Computed values

According to AM05, zinc-blende SiGe (space group F-43m) (at 4 GPa) has a calculated band-gap energy of 0.41 eV. In experiments on Si0.5Ge0.5 (alloy, amorphous), the optical gap is 1.45 eV (film, hydrogenated a-Si,Ge:H, about 50 at.% Ge, glow discharge, Tauc plot).
At the HSE06@PBE level, Ge2SbAsTe5 (space group P3m1, trigonal) ((0001)-plane biaxial strain: -0.8%) (remark: doubtful: the step to a band edge, which was taken from another method's bands, may not hold here) shows a calculated band-gap energy of 0.31 eV.
According to GW (G₀W₀@LDA), tetragonal perovskite PbTiO3 ((110)-plane biaxial strain: +1%) has a calculated band-gap energy of 3.22 eV.
According to PBE, Na3Ag2Cl5 (space group C2/m) has a calculated band-gap energy of 2.48 eV.